First-principles data

Task: estimate the r²SCAN+U result for LiMn(HPO4)2 (P2_12_12).
Answer: effective density of states in the valence band at 300 K 4.6e+19 per cm³, separation of the two highest valence bands in the VBM spin channel 0.63 eV and energy offset to the valence-band maximum of the other spin channel 0.72 eV

Task: estimate the r²SCAN+U+rVV10 result for CsCaMnCl5 (C2/c).
Answer: effective density of states in the valence band at 300 K 4.7e+19 per cm³, separation of the two highest valence bands in the VBM spin channel 0.06 eV and energy offset to the valence-band maximum of the other spin channel 0.71 eV

Q: What does r²SCAN+U give for Na2FeTeO6 (R3)?
A: The effective density of states in the valence band at 300 K is 4.1e+20 per cm³, the separation of the two highest valence bands in the VBM spin channel is 0.93 eV and the energy offset to the valence-band maximum of the other spin channel is 0.94 eV.

Q: What does r²SCAN+rVV10 give for RbBiCuCl6 (C2)?
A: The effective density of states in the valence band at 300 K is 4.7e+20 per cm³, the separation of the two highest valence bands in the VBM spin channel is 0.01 eV and the energy offset to the valence-band maximum of the other spin channel is 0.04 eV.

Q: What does r²SCAN+rVV10 give for C30H10Eu4O26 (P-1)?
A: The effective density of states in the valence band at 300 K is 3.7e+20 per cm³, the separation of the two highest valence bands in the VBM spin channel is 0.01 eV and the energy offset to the valence-band maximum of the other spin channel is 0.03 eV.

Task: estimate the r²SCAN+U result for PbZnMnF6 (P-31c).
Answer: effective density of states in the valence band at 300 K 1.5e+20 per cm³, separation of the two highest valence bands in the VBM spin channel 0.02 eV and energy offset to the valence-band maximum of the other spin channel 1.32 eV

Q: What does r²SCAN+U+rVV10 give for CeVI6 (P-31m)?
A: The effective density of states in the valence band at 300 K is 2.4e+20 per cm³, the separation of the two highest valence bands in the VBM spin channel is 0.01 eV and the energy offset to the valence-band maximum of the other spin channel is 0.18 eV.

Q: What does r²SCAN+rVV10 give for Sr2AgCl6 (P2_1/c)?
A: The effective density of states in the valence band at 300 K is 4.7e+20 per cm³, the separation of the two highest valence bands in the VBM spin channel is 0.00 eV and the energy offset to the valence-band maximum of the other spin channel is 0.17 eV.

Task: estimate the r²SCAN+U result for Ca2CoNpO6 (P2_1/c).
Answer: effective density of states in the valence band at 300 K 2e+21 per cm³, separation of the two highest valence bands in the VBM spin channel 0.00 eV and energy offset to the valence-band maximum of the other spin channel 0.01 eV

Task: estimate the r²SCAN+U result for Sr2Cr(CO3)F5 (P2_1/c).
Answer: effective density of states in the valence band at 300 K 1.5e+21 per cm³, separation of the two highest valence bands in the VBM spin channel 0.00 eV and energy offset to the valence-band maximum of the other spin channel 0.27 eV

Q: What does r²SCAN+U give for MgFeCrO4 (P4122)?
A: The effective density of states in the valence band at 300 K is 1e+20 per cm³, the separation of the two highest valence bands in the VBM spin channel is 0.00 eV and the energy offset to the valence-band maximum of the other spin channel is 0.87 eV.

Task: estimate the r2SCAN result for Na2Ca3PuS6 (C2/m).
Answer: effective density of states in the valence band at 300 K 2e+19 per cm³, separation of the two highest valence bands in the VBM spin channel 0.28 eV and energy offset to the valence-band maximum of the other spin channel 0.51 eV

Task: estimate the r2SCAN result for PbPu(AsO4)2 (C2/m).
Answer: effective density of states in the valence band at 300 K 4.2e+20 per cm³, separation of the two highest valence bands in the VBM spin channel 0.00 eV and energy offset to the valence-band maximum of the other spin channel 0.77 eV

Task: estimate the r²SCAN+U result for ZnV3O8 (P2_1/m).
Answer: effective density of states in the valence band at 300 K 6.6e+20 per cm³, separation of the two highest valence bands in the VBM spin channel 0.00 eV and energy offset to the valence-band maximum of the other spin channel 1.88 eV

Q: What does r²SCAN+rVV10 give for Cs2LaPuS4 (P2/m)?
A: The effective density of states in the valence band at 300 K is 1.3e+20 per cm³, the separation of the two highest valence bands in the VBM spin channel is 0.00 eV and the energy offset to the valence-band maximum of the other spin channel is 1.59 eV.

Task: estimate the r²SCAN+U+rVV10 result for MnF5 (P21).
Answer: effective density of states in the valence band at 300 K 4.6e+20 per cm³, separation of the two highest valence bands in the VBM spin channel 0.00 eV and energy offset to the valence-band maximum of the other spin channel 0.55 eV

Q: What does r²SCAN+U give for Sr5Ca3Mn7TiO24 (Cm)?
A: The effective density of states in the valence band at 300 K is 9.7e+19 per cm³, the separation of the two highest valence bands in the VBM spin channel is 0.02 eV and the energy offset to the valence-band maximum of the other spin channel is 0.05 eV.

Task: estimate the r2SCAN result for RbCrSe2 (R3m).
Answer: effective density of states in the valence band at 300 K 2.4e+20 per cm³, separation of the two highest valence bands in the VBM spin channel 0.00 eV and energy offset to the valence-band maximum of the other spin channel 0.12 eV

Task: estimate the r²SCAN+rVV10 result for K2UNpS6 (P21/c).
Answer: effective density of states in the valence band at 300 K 2e+19 per cm³, separation of the two highest valence bands in the VBM spin channel 0.00 eV and energy offset to the valence-band maximum of the other spin channel 0.42 eV

Q: What does r²SCAN+rVV10 give for Yb(OH)2Cl (P21/m)?
A: The effective density of states in the valence band at 300 K is 1.3e+20 per cm³ and the separation of the two highest valence bands in the VBM spin channel is 0.06 eV.

Task: estimate the r²SCAN+U result for Ca2UMoO6 (R3).
Answer: effective density of states in the valence band at 300 K 5.3e+20 per cm³, separation of the two highest valence bands in the VBM spin channel 0.03 eV and energy offset to the valence-band maximum of the other spin channel 1.85 eV

Task: estimate the r²SCAN+U result for Er2Co(SO4)2(TeO3)2 (P-1).
Answer: effective density of states in the valence band at 300 K 6e+20 per cm³, separation of the two highest valence bands in the VBM spin channel 0.08 eV and energy offset to the valence-band maximum of the other spin channel 0.03 eV

Q: What does r²SCAN+U give for FeBPO4(OH)2 (P3_221)?
A: The effective density of states in the valence band at 300 K is 9.2e+20 per cm³, the separation of the two highest valence bands in the VBM spin channel is 0.00 eV and the energy offset to the valence-band maximum of the other spin channel is 1.30 eV.

Task: estimate the r²SCAN+U result for K2CoP4O12 (Cc).
Answer: effective density of states in the valence band at 300 K 3.9e+20 per cm³, separation of the two highest valence bands in the VBM spin channel 0.00 eV and energy offset to the valence-band maximum of the other spin channel 0.57 eV